Simulation summary

We ran r²SCAN on SrGeOS₂ in P2₁2₁2₁ (at 300 K) and found that its median phonon MFP for thermal transport is 14 nm, its median heat-carrier speed is 2.1 km s⁻¹ and its median lifetime of heat-carrying phonons is 7.5 ps.

We ran r2SCAN+rVV10 on BeZnTe₂ in I4̄2d (at 300 K) and found that its median phonon MFP for thermal transport is 200 nm, its median heat-carrier speed is 2.2 km s⁻¹ and its median lifetime of heat-carrying phonons is 93 ps.

We ran r²SCAN on OsLiF₆ in R3̄ (at 300 K) and found that its median phonon MFP for thermal transport is 12 nm, its median heat-carrier speed is 1.7 km s⁻¹ and its median lifetime of heat-carrying phonons is 6.0 ps.

We ran r2SCAN+rVV10 on Ba3NbP3O in Pnma (at 600 K) and found that its median phonon MFP for thermal transport is 19 nm, its median heat-carrier speed is 2.0 km s⁻¹ and its median lifetime of heat-carrying phonons is 8.6 ps.

We ran r2SCAN+U on SrMnSi2O6 in C2/c (at 600 K) and found that its median phonon MFP for thermal transport is 4.1 nm, its median heat-carrier speed is 3.0 km s⁻¹ and its median lifetime of heat-carrying phonons is 1.6 ps.

We ran r2SCAN+rVV10 on GdOBr in P4/nmm (at 300 K) and found that its median phonon MFP for thermal transport is 21 nm, its median heat-carrier speed is 2.4 km s⁻¹ and its median lifetime of heat-carrying phonons is 8.6 ps.

We ran r2SCAN+rVV10 on Hg₂As₃Br in C2/c (at 300 K) and found that its median phonon MFP for thermal transport is 13 nm, its median heat-carrier speed is 1.3 km s⁻¹ and its median lifetime of heat-carrying phonons is 9.4 ps.

We ran r2SCAN+rVV10 on HgCu₂GeTeSe₃ in Cm (at 300 K) and found that its median phonon MFP for thermal transport is 49 nm, its median heat-carrier speed is 1.7 km s⁻¹ and its median lifetime of heat-carrying phonons is 25 ps.

We ran r²SCAN on AgRuP₂O₈ in C2/m (at 600 K) and found that its median phonon MFP for thermal transport is 2.0 nm, its median heat-carrier speed is 2.6 km s⁻¹ and its median lifetime of heat-carrying phonons is 0.73 ps.

We ran r²SCAN on Li₆TeO₆ in R3̄ (at 300 K) and found that its median phonon MFP for thermal transport is 24 nm, its median heat-carrier speed is 4.6 km s⁻¹ and its median lifetime of heat-carrying phonons is 4.7 ps.

We ran r²SCAN on Na2O in Fm-3m (at 300 K) and found that its median phonon MFP for thermal transport is 18 nm, its median heat-carrier speed is 3.9 km s⁻¹ and its median lifetime of heat-carrying phonons is 4.5 ps.

We ran r2SCAN+U on Mn₄NiO₈ in C2/m (at 600 K) and found that its median phonon MFP for thermal transport is 16 nm, its median heat-carrier speed is 4.0 km s⁻¹ and its median lifetime of heat-carrying phonons is 3.7 ps.

We ran r2SCAN+rVV10 on PbPo in Fm-3m (at 300 K) and found that its median phonon MFP for thermal transport is 5.5 nm, its median heat-carrier speed is 1.6 km s⁻¹ and its median lifetime of heat-carrying phonons is 3.1 ps.

When CrAlS₃ in Cmc2₁ (at 600 K) is calculated with r2SCAN+rVV10, the median phonon MFP for thermal transport is 58 nm, the median heat-carrier speed is 3.4 km s⁻¹ and the median lifetime of heat-carrying phonons is 15 ps.

We ran r²SCAN on Ga₅As₃S₃ in Pmm2 (at 600 K) and found that its median phonon MFP for thermal transport is 67 nm, its median heat-carrier speed is 2.3 km s⁻¹ and its median lifetime of heat-carrying phonons is 25 ps.

When Cu2ZnGeSe4 in I-4 (at 300 K) is calculated with r²SCAN, the median phonon MFP for thermal transport is 170 nm, the median heat-carrier speed is 2.4 km s⁻¹ and the median lifetime of heat-carrying phonons is 54 ps.